With r²SCAN, we obtain for Ge2 Ni2 Pd1 Pt1 in P21/m a mean interatomic distance between germanium and its 9 nearest neighbouring atoms of 2.504 Å.

Calculations on Ti2WCo3AlGe2 in Pm with GGA-PBEsol yield a mean interatomic distance between germanium and its 9 nearest neighbouring atoms of 2.477 Å and a mean interatomic distance between aluminum and its 9 nearest neighbouring atoms of 2.527 Å.

Calculations on Ge1 N2 Sc8 Sn3 in Amm2 with r²SCAN yield a mean interatomic distance between germanium and its 9 nearest neighbouring atoms of 3.010 Å.

With r²SCAN, we obtain for Ge4 Ir7 Ni1 in C2/m a mean interatomic distance between germanium and its 9 nearest neighbouring atoms of 2.612 Å.

With r²SCAN, we obtain for Ge3 La4 O2 Sn1 Y4 in Amm2 a mean interatomic distance between germanium and its 9 nearest neighbouring atoms of 3.231 Å.